Calculated properties

formula  case  method  shortest Ge–Cl bond length [Å]  longest Ge–Cl bond [Å]  length of the Ge–O(H) bond [Å]
aqueous [GeCl2(OH)3]⁻  trigonal bipyramidal, singlet  B3LYP-D4/C-PCM with no outer waters  2.252  2.544  1.798